DFT results

crystal & space group & system & experimental value & theory & B$_0$ [GPa] \\
\hline
NiAs-type NiTe & P63/mmc & - & bulk modulus 103 GPa & SevenNet-0 (machine-learned potential) & 111 \\
wurtzite AlN & - & - & bulk modulus 207.9 GPa (hexagonal) & GGA-PBEsol & 201 \\
cubic SrF2 & Fm-3m & - & bulk modulus 71.4 GPa (adiabatic) & GGA-PBEsol & 74 \\
NbMo & Pm$\bar{3}$m & - & - & GGA-PBEsol & 234 \\
ordered Hf$_{0.75}$Zr$_{0.25}$N & P$\bar{6}$m2 & - & - & PET-OMAD-S (machine-learned potential) & 241 \\
ordered In$_{0.25}$Al$_{0.75}$Sb$_{0.5}$As$_{0.5}$ & P$\bar{4}$m2 & - & - & PET-OMAD-S (machine-learned potential) & 54 \\
ordered Ge$_{0.25}$Si$_{0.75}$ & P3m1 & - & - & GGA-PBEsol & 87 \\
RbO$_3$Cl & R3m & cell parameters taken from RbO$_3$Br & - & r²SCAN & 17 \\
AlScIn2N4 & R3m & - & - & PET-OMat-S+D3(BJ) (machine-learned potential) & 194 \\
ZrNbN & P3m1 & - & - & GGA-PBEsol & 212 \\
AuGa2 & Fm-3m & on the lattice of PtGa2 & - & MACE-MPA-0 (machine-learned potential) & 126 \\
rock-salt TiB & Fm$\bar{3}$m & - & - & GGA-PBEsol & 184 \\